Simulation summary

1. clean RuAl(110), surface Ru atom (bonded to 6 Al and 4 Ru, and to O of the adsorbate; level with the adsorbate-free surface's top heavy atom) beside intact adsorbed MoOCl4, coverage 1.00 per nm²: r2SCAN ΔSCF on r2SCAN+rVV10 geometries (remark: its lab check passed, but had no case like this; at best metastable, as a reacted form is lower) core-level Ru 3d5/2 binding-energy shift (relative to the substrate's own line) -0.14 eV, initial-state part of the Ru 3d5/2 shift (relative to the substrate's own line) 0.00 eV, final-state (screening) part of the Ru 3d5/2 shift (relative to the substrate's own line) -0.14 eV